First-principles data

W(NH2)Cl5 + NH3 → W(NH2)2Cl4 + HCl TS (protolysis, gas phase), reaction path with 2S+1 = 1 by ωB97X-D3(BJ) => bond-breaking W···Cl distance 3.44 angstrom, Mayer bond order for the W-Cl bond being cleaved 0.27, bond-breaking H···N distance 1.28 angstrom, Mayer bond order for the H-N bond being cleaved 0.40, forming W–N bond length 2.10 angstrom, Mayer bond order (MBO) of the W–N bond being formed 0.85
the gas-phase ligand exchange WH2(O)Cl2 + SiH4 → WH3(O)Cl + SiH3Cl by ωB97X-D3(BJ) => W–Cl interatomic distance for the bond that reacts in the first reactant 2.27 angstrom, Mayer bond order (MBO) of the reactive W–Cl bond in the first reactant 1.09, Hirshfeld partial charge on the W atom of the first reactant 0.60 e, length of the reacting Si–H bond in the second reactant 1.48 angstrom, BO_Mayer(Si–H) of the reacting bond in reactant 2 0.96, Hirshfeld charge on Si in the second reactant 0.29 e